crystal	space group	case	functional	remark	result
amorphous phase of In-Ga-Zn-O with 1:1:2 cation stoichiometry	-	O atom (bonded to 1 In, 1 Ga and 2 Zn; 3.55 Å from the defect) at interstitial H (charge +1; as a hydroxyl; nearest metals Ga at 2.3 Å, Zn at 2.4 Å, Ga at 2.7 Å, Zn at 2.9 Å and Ga at 3.6 Å)	r²SCAN	such values missed their lab check; a learned potential made the glass	¹⁷O quadrupolar coupling constant C_Q -2.46 MHz; quadrupolar asymmetry 0.34
gas-phase N2H4 activation by RhCl(PF3) through oxidative addition to yield Rh(NH2)2Cl(PF3)	-	-	ωB97M-V//ωB97X-D3(BJ)	this method missed its lab check on activation energies	activation enthalpy at 298 K relative to the separated reactants on the triplet surface 60.9 kJ/mol
Ni(CH2CHCH2)2 adsorbed on Ni-terminated δ-Ni2Si(100) (axes b < a < c)	-	-	rev-vdW-DF2	-	nearest surface Si distance from adsorbate Ni 2.29 Å; shortest nickel-nickel bond from adsorbate to surface 2.50 Å; nearest surface Ni distance from adsorbate C 2.05 Å; nearest surface Ni distance from adsorbate H 1.77 Å; longest C–C bond in the adsorbed species 1.47 Å; largest Ni-C bond length inside the adsorbate 2.08 Å
V_O with added N near the a-Al2O3/a-InGaZnO4 interface	-	1.4 Å into the amorphous Al2O3 from interface 2	r²SCAN	one site in one model; one charge is only metastable; the glass itself may hold the carrier; the same calculation in HSE06 missed its lab check	+1/0 trap level above the valence band edge of amorphous InGaZnO4 -0.21 eV
Ni-for-Si substitution at the fluorite NiSi2 Σ3 (111)[1-10] STGB	-	one antisite atom per 0.88 nm²	RPBE	not checked against measurements	min E_seg vs. substitutional solute in bulk NiSi2 (E_seg < 0: segregation favored) 1.01 eV
8 F atoms per nm² between two CsCl-type RhAl(110) crystals	-	listed from the bottom up, close-packed rows parallel	r2SCAN + Landauer transport	this method missed its lab check on sharp joins of pure metals; an idealized interface; a lower structure may exist	areal resistance 5.01 fΩ m²; electron reflection coefficient R (mean) 67.5 %; area-normalized Landauer conductance 0.1347 ×10¹⁵ S/m²
bare (110) face of molybdenum	-	reaction Ru(EtCp)2 → C14H17Ru* + H* (by C-H scission; Ru(EtCp)2 = bis(ethylcyclopentadienyl)ruthenium) at a full inhibitor layer of acetylacetone (enol) (bound by Hacac → C5H7O2* + ½ H2; 3.3 per nm²), 1.54 nm² cell, gas at 10 Pa	transition-state theory on optB88-vdW//r2SCAN+rVV10	not checked against measurements; with estimated vibrations	Ea(from adsorbed state, 250 °C) in the Arrhenius rate law 2.38 eV; log10 of the rate constant from the adsorbed state in s⁻¹ at 250 °C -10.0; log10 of the reverse rate constant in s⁻¹ at 250 °C 6.2; log10 of the reactive sticking probability at 250 °C -21.5
regular Al-O bond near the interface of amorphous Al2O3 on bixbyite In2O3(001)	-	0.4 Å into the amorphous Al2O3 from interface 1, total charge 0, reaction: Al-O + H2O → Al-OH + H-O	HISS + transition-state theory with a kT/h prefactor	one path at one site in one model; the bonds that change differ from those named; an end point may not be fully relaxed; not checked against measurements	log10(k_rev/s⁻¹) with zero-point energy correction at 125 °C 2.7; log10(k_rev/s⁻¹) with zero-point energy correction at 400 °C 7.1
gaseous Ru(CO)2(thf)	-	name: dicarbonyl(tetrahydrofuran)ruthenium	ωB97M-V//ωB97X-D3(BJ)	not checked against measurements	AIE 6.23 eV
amorphous phase of InGaZnO4 (3 K/ps quench)	-	Zn atom (bonded to 5 O; 2.61 Å from the defect) at interstitial H (charge -1; as a hydroxyl; nearest metals Ga at 2.2 Å, In at 2.5 Å, Zn at 2.6 Å, Ga at 2.7 Å and Ga at 2.8 Å)	r²SCAN	not checked against measurements; a learned potential made the glass; it may ionize in a larger cell; metals trap two of the electrons, and in HSE06 such forms are almost never as stable as charge +1; includes a lasting rearrangement of the glass; without the cell's charged background, about 0.2 eV higher per unit of positive charge; with the core hole its sign may differ	initial-state Zn 1s core-level binding energy shift relative to the Zn average in the defect-free film -0.27 eV; change in the atom's initial-state Zn 1s binding energy on introducing the defect -0.01 eV
perovskite SrTiO3 with 3 Ba for Sr in 4 formula units	-	lowest arrangement found, (110) film at +2% biaxial strain, space group Pm, pseudocubic axes a ≤ b, single domain at 0 K and fixed strain	GGA-PBEsol	the same calculation in r2SCAN+rVV10 missed its lab check; for one orientation of the dopants; the cell is polar, so this may be a frozen ferroelectric's response; omits the quantum motion that keeps real SrTiO3 non-polar	out-of-plane εr between E = −1 and +1 MV/cm 61.4; P_ind normal to the film (E = 1 MV/cm) 5.35 μC cm⁻²; energy-storage density W at 1 MV/cm normal to the film 2.73 J/cm³
Ca2Pd3Ge	R-3m	-	TASK	not checked against measurements	Fermi surface area (both spin channels included) 15.0 Å⁻²; Fermi velocity averaged over the Fermi surface 7.77 ×10⁵ m/s; electronic density of states at the Fermi energy, N(EF) 0.251 states/(eV atom)